Calculated properties

Formula & Space group & Method & Remark & Enthalpy of mixing ΔH$_{mix}$ with respect to pure Fd$\bar{3}$m carbon and Fd$\bar{3}$m tin [meV/atom] \\
\hline
Sn$_{7}$C & P$\bar{4}$3m, no. 215 & HSE06 hybrid DFT & doubtful: it includes the strain energy of another functional's geometry & 448.0 \\